Computed values

Compound & System & Functional & Remark & Result \\
\hline
entrance complex for the InCl₂ + CH₃Cl abstraction channel of the gas-phase InCl₃ + CH₃ reaction & spin-1/2 state & ωB97X-D3(BJ) & - & indium–chlorine distance for the bond that the reaction cleaves 2.30 Å; Mayer bond order of the reaction's scissile In–Cl bond 1.01; r(C–Cl) for the bond made in the reaction 3.59 Å; Mayer bond order (MBO) of the C–Cl bond created during the reaction 0.00 \\
gas-phase insertion reaction of SiF₂ with InCl₃ giving In(SiClF₂)Cl₂ & - & ωB97X-D3(BJ) & - & length of the first reactant's indium–chlorine bond undergoing reaction 2.28 Å; BO_Mayer(In–Cl) of the reacting bond in reactant 1 1.06; In Hirshfeld charge (first reactant) 0.67 e \\
gaseous InCl2(NHtBu)⁺ & doublet, cation of: (tert-butylamido)dichloroindium & ωB97X-D3(BJ) & the ion is at best metastable & r(In-Cl) (center to ligand) 2.250 Å; distance between the indium and nitrogen atoms 2.173 Å; ∠Cl–In–Cl 142 degrees; min ∠Cl-In-N 108 degrees; maximum Cl-In-N angle 110 degrees \\
gaseous InCl(OH)⁻ & singlet, anion of: chloro(hydroxo)indium & ωB97X-D3(BJ) & - & distance between the indium and chlorine atoms 2.592 Å; distance between the indium and oxygen atoms 2.088 Å; θ_Cl-In-O 91 degrees \\
gaseous [InCl2(OMe)]2 & - & PBE0-D3(BJ) & - & In-Cl bond distance, center to ligand 2.307 Å; In-O bond distance, center to ligand 2.115 Å; partial charge on the central In from IAO population analysis 1.12 e; Q_Bader of the central In 1.77 e; separation of the two central atoms 3.269 Å \\
gaseous InClBr2⁺ & doublet, cation of: dibromochloroindium & ωB97X-D3(BJ) & - & distance between the indium and chlorine atoms 2.218 Å; r(In-Br) (center to ligand) 2.476 Å; ∠Br–In–Br 73 degrees; min ∠Br-In-Cl 143 degrees; maximum Br-In-Cl angle 144 degrees \\
exit-channel complex of the protolysis InCl₃(g) + HI(g) → InCl₂I(g) + HCl(g) & multiplicity: singlet & ωB97X-D3(BJ) & - & indium–chlorine distance for the bond that the reaction cleaves 2.78 Å; Mayer bond order of the reaction's scissile In–Cl bond 0.30; hydrogen–iodine distance for the bond that the reaction cleaves 4.68 Å; Mayer bond order of the reaction's scissile H–I bond 0.00; r(In–I) for the bond made in the reaction 2.59 Å; Mayer bond order (MBO) of the In–I bond created during the reaction 1.11 \\
gas-phase proton-transfer reaction InCl₃ + CH₃OH → In(CH₃O)Cl₂ + HCl & - & ωB97X-D3(BJ) & - & length of the first reactant's indium–chlorine bond undergoing reaction 2.28 Å; BO_Mayer(In–Cl) of the reacting bond in reactant 1 1.06; In Hirshfeld charge (first reactant) 0.67 e; d(H–O) of the reacting bond in the second reactant 0.96 Å; Mayer bond order of the second reactant's reacting hydrogen–oxygen bond 0.98 \\
gaseous InCl2(dmae) & dmae: 2-dimethylaminoethoxo & PBE0-D3(BJ) & - & In-Cl bond distance, center to ligand 2.331 Å; In-O bond distance, center to ligand 2.012 Å; In-N bond distance, center to ligand 2.297 Å; partial charge on the central In from IAO population analysis 1.07 e; Q_Bader of the central In 1.72 e \\
gaseous InCl2(hmds) & hmds: bis(trimethylsilyl)amido & PBE0-D3(BJ) & - & In-Cl bond distance, center to ligand 2.318 Å; In-N bond distance, center to ligand 2.017 Å; partial charge on the central In from IAO population analysis 1.05 e; Q_Bader of the central In 1.65 e \\
product complex (PC) for the ligand exchange InCl₃(g) + Al(C₂H₅)₃(g) → In(C₂H₅)Cl₂(g) + Al(C₂H₅)₂Cl(g) & multiplicity: singlet & ωB97X-D3(BJ) & - & indium–chlorine distance for the bond that the reaction cleaves 2.52 Å; Mayer bond order of the reaction's scissile In–Cl bond 0.47; aluminum–carbon distance for the bond that the reaction cleaves 4.35 Å; Mayer bond order of the reaction's scissile Al–C bond 0.00; r(In–C) for the bond made in the reaction 2.13 Å; Mayer bond order (MBO) of the In–C bond created during the reaction 1.05 \\
the product complex of the gas-phase ligand exchange InCl3 + BH3 → InHCl2 + BH2Cl & singlet & ωB97X-D3(BJ) & - & indium–chlorine distance for the bond that the reaction cleaves 2.50 Å; Mayer bond order of the reaction's scissile In–Cl bond 0.49; boron–hydrogen distance for the bond that the reaction cleaves 3.88 Å; Mayer bond order of the reaction's scissile B–H bond 0.00; r(In–H) for the bond made in the reaction 1.69 Å; Mayer bond order (MBO) of the In–H bond created during the reaction 0.95 \\